First-principles data

bare Co(0001), surface Co atom (bonded to 9 Co, and to N of the adsorbate; 0.2 Å above the adsorbate-free surface's top heavy atom; one of 2 alike) beside the adsorbed product of the step SiMe3* → SiMe2* + Me* (earlier: SiMe3(NMe2) dissociates at its bond to NMe2), coverage 1.19 per nm²
functional: PBEsol ΔSCF on r²SCAN+rVV10 geometries
remark: its lab check passed, but had no case like this; the product may have lower forms; about the mean of a spin-split line
cobalt 2p3/2 core-electron binding energy shift (ΔCEBE) from the same level in the substrate: -0.11 eV

clean Si-Co-Si trilayer-terminated CoSi$_{2}$(111), surface Co atom (bonded to 7 Si, and to Si of the adsorbate; 0.5 Å below the adsorbate-free surface's top heavy atom) beside reacted SiH2(NEt2)2 (split into C8H21N2Si (on Co and Si) and H (on Co)), coverage 0.91 × 10¹⁴ cm⁻²
functional: RPBE ΔSCF on r²SCAN+rVV10 geometries
remark: its lab check passed, but had no case like this; other products may be lower
cobalt 2p3/2 core-electron binding energy shift (ΔCEBE) from the same level in the substrate: 0.30 eV